Calculated properties

Q: What does LAK on r²SCAN geometries give for an H atom (neighbours Zn at 1.67 Å (which has 3 O), In at 1.89 Å (2 O); nearest O at 2.85 and 2.98 Å) at an O vacancy holding one H (charge -1; as H on metal; the missing O was bonded to 2 In and 2 Zn; nearest metals In at 1.5 Å, In at 2.1 Å, Zn at 2.5 Å, Zn at 2.6 Å and Ga at 3.9 Å) in amorphous InGaZnO4 of low density (5.24 g/cm³) (remark: such values missed their lab check, which had only other elements; a learned potential made the glass; metals trap two of the electrons, and in HSE06 such forms are almost never as stable as charge +1)?
A: The ²H QCC (C_Q) is 0.078 MHz and the asymmetry ηQ of the quadrupole coupling tensor is 0.11.